crystal, space group, case, method, remark, net spin within the atom's Voronoi cell [electrons]
HfZrO4, Pc, "vacancy–tungsten complex (Va_O–W_Hf), polar orthorhombic phase, Hf and Zr in alternate (001) planes, charge -1, spin 1/2, on the O site with 1 Hf and 2 Zr at a mean 2.11 Å, about C1 symmetry, nucleus: W with 5 O at 2.02 to 2.28 Å and 1 Zr at 2.81 Å, part of the defect and with the most spin", r2SCAN on HSE06 geometries, this charge is never the stable one; the ground state is unsure, 0.802
4H-SiC, P63mc, "interstitial Pt, 4H polytype, charge -1, spin 1/2, about C1 symmetry, nucleus: Si with 4 C at 1.84 to 1.89 Å, 2.98 Å from the atom with the most spin", PBEsol on HSE06 geometries, -, 0.015
zinc-blende GaP, F-43m, "Si on Ga's site next to Si on Ga's site, charge +1, spin 1/2, about C2v symmetry, nucleus: P with 2 Si at 2.30 to 2.31 Å and 2 Ga at 2.42 Å, 2.3 Å from the atom with the most spin", r2SCAN on HSE06 geometries, -, 0.126
baddeleyite-type HfO2, -, "tin–carbon complex (Sn_Hf–C_O), charge -1, spin 1/2, on the O site with 4 Hf at a mean 2.20 Å, about C1 symmetry, nucleus: C with 1 Sn at 2.06 Å and 3 Hf at 2.24 to 2.31 Å, part of the defect and with the most spin", r2SCAN on HSE06 geometries, this charge is never the stable one, 0.720
baddeleyite (ZrO2), -, "vacancy–lanthanum complex (Va_O–La_Zr), charge 0, spin 1/2, on the O site with 3 Zr at a mean 2.09 Å, about C1 symmetry, nucleus: Zr with 6 O at 2.03 to 2.28 Å, with the most spin", PBEsol on HSE06 geometries, -, 0.241
zinc-blende InP, -, "phosphorus-site silicon, charge 0, spin 1/2, about Cs symmetry, nucleus: P with 4 In at 2.56 to 2.59 Å, 4.14 Å from the atom with the most spin, mean of 2 alike", DD-PBE0 on HSE06 geometries, sensitive to the k-mesh, 0.053
diamond cubic Si, -, "sulfur–gallium complex (S_Si–Ga_Si), charge 0, spin 1/2, about C3v symmetry, nucleus: Ga with 3 Si at 2.38 Å and 1 S at 2.59 Å, part of the defect, 4.0 Å from the atom with the most spin", DD-PBE0 on HSE06 geometries, probably depends on the cell's size, 0.024
wurtzite AlN, P63mc, "Sc on Al's site next to a vacancy of N, charge -1, spin 1, about Cs symmetry, nucleus: Sc with 3 N at 2.11 to 2.16 Å, part of the defect and with the most spin", PBEsol on HSE06 geometries, -, 0.630